Calculated properties

- sapphire (Al2O3), C substitutional on O, q = -1, S = 1/2, no electron-phonon scattering, defect density 1e20 cm⁻³, orientational average: HSE06 (partly with r2SCAN force constants) + T-matrix and Boltzmann transport (remark: the same calculation in r2SCAN missed its lab check on dopants that give free carriers; the defect's scattering is probably a little low; leaves out scattering by the defect's spin or reorientation) lattice contribution to the thermal conductivity at 200 K 64.8 W/m-K, lattice contribution to the thermal conductivity at 400 K 24.4 W/m-K, lattice contribution to the thermal conductivity at 600 K 15.7 W/m-K